DFT results

With DFT-PBEsol, we obtain for BaMn2PAs (No. 107) a formation energy from the elements of -0.72 eV per atom.
With DFT-PBEsol, we obtain for Ta5WRu4 (No. 123) a formation energy from the elements of -0.27 eV per atom.
With DFT (r2SCAN), we obtain for La2Pt4InSi3 (P-4m2) a formation energy from the elements of -1.10 eV per atom.
With DFT (r2SCAN), we obtain for Fe2PtAlC (No. 123) (remark: doubtful) a formation energy from the elements of -0.04 eV per atom.
Calculations on TaMoCo8Al2 (No. 156) with hybrid DFT (HSE06) (remark: doubtful) yield a formation energy from the elements of -0.15 eV per atom.
With DFT-PBEsol, we obtain for TaO2 (tantalum dioxide) (No. 14) a formation energy from the elements of -2.68 eV per atom.
Calculations on MgLaNO (No. 29) with DFT-PBEsol yield a formation energy from the elements of -2.04 eV per atom.
With DFT (r2SCAN), we obtain for LaYMn4Si4 (Cmmm) a formation energy from the elements of -0.57 eV per atom.
With DFT (r2SCAN), we obtain for Ge4Se3Te (Pm) (remark: doubtful: it includes the strain energy of another functional's geometry) a formation energy from the elements of -0.13 eV per atom.
With BEEF-vdW, we obtain for Co3NiS6 (No. 148) (remark: doubtful: it includes the strain energy of another functional's geometry) a formation energy from the elements of -0.36 eV per atom.
Calculations on Sc5InN6 (No. 123) with DFT-PBEsol yield a formation energy from the elements of -1.70 eV per atom.
Calculations on Ni2AgIn2 (No. 156) with r2SCAN+rVV10 yield a formation energy from the elements of -0.06 eV per atom.
With hybrid DFT (HSE06), we obtain for AlNbRu2Co2 (No. 44) (remark: doubtful: it includes the strain energy of another functional's geometry) a formation energy from the elements of 0.10 eV per atom.
Calculations on ZnScAlSe2Te2 (No. 5) with hybrid DFT (HSE06) (remark: doubtful: it includes the strain energy of another functional's geometry) yield a formation energy from the elements of -0.96 eV per atom.
With DFT-PBEsol, we obtain for Pt3Ni4 (No. 12) a formation energy from the elements of -0.07 eV per atom.
Calculations on Ta2Ir5Co (Amm2) with optB88-vdW (remark: doubtful: it includes the strain energy of another functional's geometry) yield a formation energy from the elements of -0.60 eV per atom.
Calculations on La4PTe3 (No. 166) with DFT (r2SCAN) yield a formation energy from the elements of -1.87 eV per atom.
With r2SCAN-L, we obtain for MnZn (No. 123) a formation energy from the elements of -0.05 eV per atom.
With WC, we obtain for ZrAu5Ag2 (No. 139) (remark: doubtful: it includes the strain energy of another functional's geometry) a formation energy from the elements of -0.26 eV per atom.
With rVV10, we obtain for C26H20N2O4Te4 (No. 15) a formation energy from the elements of -0.10 eV per atom.
Calculations on Ba2Mg2AsSbF2 (P4mm) with optB88-vdW (remark: doubtful: it includes the strain energy of another functional's geometry) yield a formation energy from the elements of -2.26 eV per atom.
Calculations on La12Zn3Al (No. 123) with PET-OMat-S (machine-learned potential) yield a formation energy from the elements of -0.09 eV per atom.
With DFT-PBEsol, we obtain for Ir7Pb (Fm-3m) a formation energy from the elements of 0.26 eV per atom.
With DFT (r2SCAN), we obtain for Cd4La3CePd8 (R-3m) a formation energy from the elements of -0.69 eV per atom.
With vdW-DF, we obtain for Hf4SnS9Se (No. 156) (remark: doubtful: it includes the strain energy of another functional's geometry) a formation energy from the elements of -1.47 eV per atom.
With PET-OMAD-S (machine-learned potential), we obtain for Pd4In3 (R-3) a formation energy from the elements of -0.52 eV per atom.
With PET-OMat-S (machine-learned potential), we obtain for TaVSi (No. 189) a formation energy from the elements of -0.56 eV per atom.
Calculations on TaCoAgAl (No. 216) with DFT (LDA) yield a formation energy from the elements of -0.04 eV per atom.
Calculations on ordered Sn0.4Ge0.6Te (No. 166) with optPBE-vdW (remark: doubtful: it includes the strain energy of another functional's geometry) yield a formation energy from the elements of -0.16 eV per atom.
With WC, we obtain for Pt2ZrTeSe5 (No. 8) a formation energy from the elements of -0.60 eV per atom.
Calculations on C12H10CuN12 (No. 2) with DFT (r2SCAN) (remark: doubtful: it includes the strain energy of another functional's geometry) yield a formation energy from the elements of 0.04 eV per atom.
With DFT-PBEsol, we obtain for Sr2CoZnO2Te2 (No. 156) a formation energy from the elements of -1.46 eV per atom.